Simulation summary

Formula; Symmetry; Theory; Result
Hf2Zr2O; P-3m1; PBEsol; "density of electronic states g(E) within roughly 0.2 eV on either side of the Fermi level 0.835 states/eV per atom; orientationally averaged unscreened plasma frequency 3.367 eV; free-carrier plasma energy in the ab plane 3.395 eV; intraband plasma energy for polarisation parallel to the c axis 3.310 eV; ⟨ρλ⟩ (orientational average) 14.32 10⁻¹⁶ Ω m²; ρ_0λ within the basal plane 14.42 10⁻¹⁶ Ω m²"
NbVRu; I4mm; r2SCAN; V/N 14.9 A^3/atom